Calculated properties

RS-DDH predicts that Mg$_3$ZnSe$_4$ (space group R$\bar{3}$m) (at a pressure of 10 GPa) has a calculated smallest direct gap of 2.471 eV.
vdW-DF3-opt1 gives IrCu2Al4 (space group Cmmm) a near-Fermi-level density of states (DOS, window half-width ≈ 0.2 eV) of 0.238 states/eV per atom.
r2SCAN meta-GGA predicts that Cu2ZnSnSe4 (space group I-42m) (+2% biaxial strain in the (110) plane, other dimensions held) has an average nearest-neighbor distance ⟨d$_{NN}$⟩ of 2.470 Å, a minimum first-shell distance around Zn of 2.500 Å and a longest Zn bond length in the first coordination shell of 2.515 Å.
DFT (PBEsol) gives LiOsCl$_6$ (space group P$\bar{1}$) an aggregate shear-wave velocity V$_S$ of 1.705 km s⁻¹ and a Debye temperature from elastic constants of 201.9 K.
DFT (PBEsol) predicts that orthorhombic CaH4Pt (space group Immm) has a calculated E$_g$ of 0.75 eV.
MACE-MPA-0+D3(BJ) (machine-learned potential) predicts that BaSrZn4O6 (space group C2/m) has an average volume per atom of 13.1 Å³ per atom.
PET-OMat-S+D3(BJ) (machine-learned potential) gives Mg$_2$SCl$_2$ (space group R$\bar{3}$m) a K$_0$ of 35 GPa.
DFT-LDA predicts that KClF$_2$ (space group P6$_3$/mmc) (remark: without LO-TO splitting) has a highest-frequency Γ mode without LO–TO splitting of 636 cm⁻¹.
LDA (VWN) predicts that KBrCl$_2$ (space group R$\bar{3}$m) has a calculated smallest direct gap of 2.405 eV.
HSE06 hybrid DFT gives CaMg$_3$Se$_4$ (space group Cm) (at a pressure of 3 GPa) a calculated E$_g$ of 2.80 eV.
HSE06+D3 predicts that GaCl2Br (space group C2/m) (at 6 GPa) has an average volume per atom of 23.7 Å³ per atom.
Hartree-Fock predicts that SrGaAlTe$_4$ (space group P4/nbm) has a K$_0$ of 21 GPa.